{"formula": "gaseous CuCl(PMe3)", "case": "name: chloro(trimethylphosphine)copper", "xc": "G0W0@ωB97X-D3(BJ)//ωB97X-D3(BJ)", "remark": "not checked against measurements", "binding energy of the occupied level numbered 13 from the HOMO, degenerate sets counted once [eV]": 22.2, "binding energy of the occupied level numbered 14 from the HOMO, degenerate sets counted once [eV]": 23.5, "binding energy of the occupied level numbered 15 from the HOMO, degenerate sets counted once [eV]": 25.4}
{"formula": "wurtzite aluminum nitride", "sg": "P63mc, no. 186", "case": "Na replacing Al, charge -1, spin 1/2, about Cs symmetry, nucleus: Na with 4 N at 2.17 to 2.22 Å, part of the defect, 2.22 Å from the atom with the most spin", "xc": "PBEsol on HSE06 geometries", "CQ(²³Na) [MHz]": 4.76, "integrated spin magnetization in the atom's Voronoi volume [electrons]": 0.027}
{"formula": "clean silicon (001) surface with the 2×1 reconstruction", "case": "reaction H2O(g) → OH* + H* (dissociative adsorption) at facing atoms of two dimer rows (bare Si and bare Si), A_cell = 2.36 nm²", "xc": "HSE06-D3(BJ)//r²SCAN+rVV10", "remark": "r2SCAN+rVV10 missed its lab check on barriers; a state with two lone dangling bonds may have a lower, spin-polarized form", "E_act (adsorbed reactants → TS) [eV]": 0.96, "barrier height measured from the separated reactants [eV]": 0.06, "reverse barrier height [eV]": 2.39}
{"formula": "reaction HfHCpN* → HfHN* + (Cp)* on Hf/N-terminated HfN(100)", "xc": "harmonic transition-state theory on rev-vdW-DF2", "remark": "this method missed its lab check on barriers; DFT didn't follow the whole path", "log10 of the rate constant of the forward reaction in s⁻¹ at 200 °C": -2.7, "log10 of the rate constant of the forward reaction in s⁻¹ at 300 °C": 0.0, "log10 of the rate constant of the forward reaction in s⁻¹ at 400 °C": 2.0, "log10 of the reverse rate constant in s⁻¹ at 300 °C, per site at unit coverages": 7.1}
{"formula": "Al(C2H5)3 adsorbed on an Al/Ni-terminated NiAl(110) slab already carrying 3.0 Me-amd per nm²", "case": "1.64 nm² cell, Me-amd: N,N'-dimethylacetamidinate", "xc": "rev-vdW-DF2", "adsorbate net charge from Bader charge analysis [e]": -0.02, "adsorption-induced work function shift Δφ [eV]": 0.05, "highest harmonic wavenumber of the adsorbate [cm⁻¹]": 2990}
{"formula": "θ-alumina", "case": "Ga(i) diffusion, path: the lowest for long-range travel along one line, charge +3", "xc": "r²SCAN", "remark": "a rival form or path lies close; not checked against measurements", "activation energy for migration under hydrostatic strain, volume change -1.5% [eV]": 0.664, "activation energy for migration under hydrostatic strain, volume change +1.5% [eV]": 0.689, "hopping barrier for (001) biaxial strain of +2% [eV]": 0.622, "diffusion barrier under uniaxial [100] loading, strain -1% [eV]": 0.665, "diffusion barrier under uniaxial [100] loading, strain +1% [eV]": 0.697}
{"formula": "Si2N2O", "sg": "Cmc21", "case": "P on Si's site next to P on Si's site, in its lowest form at each charge", "xc": "r²SCAN", "remark": "not checked against measurements", "relaxation volume in charge state 0 [Å^3]": -0.7, "biaxial strain coefficient of the formation energy, (001) plane, tensile strain positive, charge state q = 0 [meV/%]": -37, "∂E_form/∂ε for [100] uniaxial loading with free lateral relaxation, tensile strain positive, charge 0 [meV/%]": 45}
{"formula": "Ta", "sg": "Im-3m", "case": "B migration by the interstitial mechanism, at the highest saddle for diffusion in three dimensions, B next to 4 Ta", "xc": "r²SCAN", "remark": "rough, from a coarse k-mesh", "defect relaxation volume [Å^3]": 10.5}
{"formula": "the gas-phase dissociative ionization e⁻ + Ru(CO)4(py) → Ru(CO)3(py)⁺ + CO + 2 e⁻", "case": "py: pyridine", "xc": "PBE0-D3(BJ)//ωB97X-D3(BJ)", "remark": "not checked against measurements", "thermochemical threshold at 0 K [eV]": 7.68}
{"formula": "TiO2", "sg": "I41/amd", "case": "(001) surface, anatase structure, 19.2 Å slab, relaxed in the 1×1 cell, cut between atomic planes 1.58 Å apart, with O outermost on both sides", "xc": "r²SCAN", "remark": "may be a surface state", "ionization energy from the highest occupied level [eV]": 6.84}
{"formula": "aqueous cleavage of the Si-Si bond of SiH(OSiH3)(SiH3)-SiH3 (a cluster model of silicon's native oxide) by water (helped by H3PO4)", "case": "plus 3 explicit H2O, etchant conc. 1 M, proceeding associatively", "xc": "ωB97M-V/C-PCM//B3LYP-D4", "remark": "this method missed its lab check; in ωB97M-V/SMD it lies below a neighboring minimum, so is no barrier from that side", "Gibbs free energy of TS3 (2 H transfers) relative to the separated reactants at 25 °C [kJ/mol]": 90.7}
{"formula": "reaction Pt(MeCp)(CH3)3(g) + 41/2 O3(g) → Pt(s) + 9 CO2(g) + 11/2 H2(g) + 41/2 O2(g) + 5/2 H2O(g)", "xc": "CCSD(T) with measured sublimation enthalpies", "reaction enthalpy at 298 K [eV]": -76.64}